First-principles data

Compound & Space group & System & Functional & Formation enthalpy [eV] \\
\hline
SrCaS2 & P4/mmm & neutral S vacancy, S-rich & r²SCAN & 5.30 \\